Computed values

Formula & Space group & System & Theory & Work function [eV] & expt. \\
\hline
Hf2PdAl3 & P63/mmc & (10-10) surface & DFT-r2SCAN & 3.9 & - \\
Y6Ir5 & Immm & (011) surface & DFT-r2SCAN & 2.8 & - \\
(130)-oriented orthorhombic GaTa$_3$C surface & Cmcm, No. 63 & - & DFT-r2SCAN & 4.5 & - \\
(110)-oriented MgCu4Sn-type Ni$_4$MgGd surface & - & - & DFT-r2SCAN & 3.9 & - \\
(11$\bar{2}$0)-oriented trigonal Cr$_5$Ba$_5$O$_{14}$ surface & P$\bar{3}$m1, No. 164 & - & DFT-r2SCAN & 3.7 & - \\
(10$\bar{1}$7)-oriented rhombohedral ZrKS$_2$ surface & R$\bar{3}$m, No. 166 & - & r2SCAN+rVV10 & 2.1 & - \\
(120)-oriented orthorhombic GaInY$_2$Ge surface & Pmc2$_1$, No. 26 & - & DFT-r2SCAN & 3.9 & - \\
(102)-oriented tetragonal ZnCuS$_2$ surface & I$\bar{4}$2d, No. 122 & - & DFT-r2SCAN & 6.0 & - \\
(214)-oriented tetragonal Ru$_3$MnTi$_4$ surface & P4/mmm, No. 123 & - & DFT-r2SCAN & 3.7 & - \\
(011)-oriented orthorhombic Sn$_2$WTh surface & Pnma, No. 62 & - & r2SCAN+rVV10 & 3.5 & - \\
(10$\bar{1}$0)-oriented hexagonal ordered Hf$_{0.25}$Zr$_{0.75}$ surface & P6$_3$/mmc, No. 194 & - & DFT-r2SCAN & 3.7 & - \\
(001)-oriented tetragonal Zn$_5$Nb surface & P4/mmm, No. 123 & - & DFT-r2SCAN & 4.4 & - \\
(102)-oriented orthorhombic ZrSrTe$_3$ surface & Pnma, No. 62 & - & r2SCAN+rVV10 & 4.4 & - \\
(332)-oriented tetragonal CuNb$_4$Si surface & P4/mcc, No. 124 & - & DFT-r2SCAN & 4.2 & - \\
(11$\bar{2}$2)-oriented hexagonal YSi$_2$ surface & P6/mmm, No. 191 & - & DFT-r2SCAN & 3.9 & YSi2 (phase not stated): work function = 3 eV \\
Hf3Si & P42/n & (211) surface & DFT-r2SCAN & 4.1 & - \\
(102)-oriented tetragonal Cu$_2$SrGe$_2$ surface & I4/mmm, No. 139 & - & DFT-r2SCAN & 3.2 & - \\
(310)-oriented tetragonal Nb$_5$Ge$_3$ surface & I4/mcm, No. 140 & - & DFT-r2SCAN & 4.0 & - \\
(210)-oriented tetragonal SnAu$_2$Lu$_2$ surface & P4/mbm, No. 127 & - & DFT-r2SCAN & 3.8 & - \\
(21$\bar{3}$1)-oriented rhombohedral Mo$_6$CsTe$_7$ surface & R$\bar{3}$, No. 148 & - & RPBE & 4.3 & - \\
(100)-oriented cubic Ga$_{16}$Rh$_7$Ti$_6$ surface & Fm$\bar{3}$m, No. 225 & - & DFT-r2SCAN & 4.4 & - \\
(10$\bar{1}$)-oriented monoclinic HgGeSe surface & P2$_1$/m, No. 11 & - & r2SCAN+rVV10 & 4.4 & - \\
MgNi6Si4 & R-3m & (10-11) surface, no spin & DFT-r2SCAN & 4.2 & - \\
Hf4GaN2 & Cmcm & (130) surface & DFT-r2SCAN & 3.8 & - \\